First-principles data

Pt4GeSi3 (Pm) | r2SCAN | mean interband ε2 from 800 to 2500 nm 17
Pd₅Mg₂Sb (Pbam) | r2SCAN | mean interband ε2 from 800 to 2500 nm 44
Zn₈AuPt₃ (I4/mmm) | r2SCAN | mean interband ε2 from 800 to 2500 nm 32
CuNb₄Si (P4/mcc) | r2SCAN | mean interband ε2 from 800 to 2500 nm 47
Ti3Rh2IrGa3 (P-62m) | r2SCAN | mean interband ε2 from 800 to 2500 nm 22
Nb₂BSb (P6₃/mmc) | r2SCAN | mean interband ε2 from 800 to 2500 nm 35
ZnTaTi₂ (P4/mmm) | r2SCAN | mean interband ε2 from 800 to 2500 nm 50
Nb₅ScC₆ (C2/m) | r2SCAN | mean interband ε2 from 800 to 2500 nm 27
Ba2BiTe4 (C2/m) | r²SCAN+rVV10 | mean interband ε2 from 800 to 2500 nm 11
Hf₂GeSb (R3m) | r2SCAN | mean interband ε2 from 800 to 2500 nm 16
NbTe₃ (Cmcm) | r²SCAN+rVV10 | mean interband ε2 from 800 to 2500 nm 15
Ta₃C₂ (P-3m1) | r2SCAN | mean interband ε2 from 800 to 2500 nm 44
ordered Ta₀.₅Nb₀.₅Ga (Pmc2₁) | r2SCAN | mean interband ε2 from 800 to 2500 nm 37
ZnCuSc (P-62m) | r2SCAN | mean interband ε2 from 800 to 2500 nm 33
Nb4SnGeC2 (P-6m2) | r2SCAN | mean interband ε2 from 800 to 2500 nm 42
InLa₂Ge₂ (P4/mbm) | r2SCAN | mean interband ε2 from 800 to 2500 nm 27
Pd₅Si (C2/m) | r2SCAN | mean interband ε2 from 800 to 2500 nm 35
Ni₂ZrLaP₂ (P-3m1) | r2SCAN | mean interband ε2 from 800 to 2500 nm 18
Hg₃BaSb (I4mm) | r²SCAN+rVV10 | mean interband ε2 from 800 to 2500 nm 22
Al₈Zn₃Y₃ (Immm) | r2SCAN | mean interband ε2 from 800 to 2500 nm 47
Sn₄BiSe₅ (I4) | r²SCAN+rVV10 | mean interband ε2 from 800 to 2500 nm 22
shandite-type Pb₂Pd₃S₂ | r2SCAN | mean interband ε2 from 800 to 2500 nm 30
Y₂N (R-3m) | r²SCAN+rVV10 | mean interband ε2 from 800 to 2500 nm 19
Ag₅Pd₆Nb (Cmmm) | r2SCAN | mean interband ε2 from 800 to 2500 nm 36
Mo2N (I41/amd) | r2SCAN | mean interband ε2 from 800 to 2500 nm 42
Ga₃Zr (I4/mmm) | r2SCAN | mean interband ε2 from 800 to 2500 nm 16
MgHf3Zn4 (Pmmm) | r2SCAN | mean interband ε2 from 800 to 2500 nm 35
ZnRhW (P4/nmm) | r2SCAN | mean interband ε2 from 800 to 2500 nm 33
Rh₃Hf₂Sc₂ (R-3m) | r2SCAN | mean interband ε2 from 800 to 2500 nm 22
Pt₃RhSb₈ (R-3) | r2SCAN | mean interband ε2 from 800 to 2500 nm 14
InPd₇Si₂ (I4/mmm) | r2SCAN | mean interband ε2 from 800 to 2500 nm 38
Al₃CuSc₃Si₂ (P-62m) | r2SCAN | mean interband ε2 from 800 to 2500 nm 27